{"formula": "tetragonal ZnTl2F4 (001)", "sg": "I4/mmm, no. 139", "case": "d_slab = 6.9 Å", "xc": "hybrid DFT (HSE06)", "electron affinity [eV]": 1.71}
{"formula": "TlHfS2F", "sg": "P21/m", "case": "(010) surface, 5.5 Å film", "xc": "r2SCAN+SOC", "electron affinity [eV]": 4.21}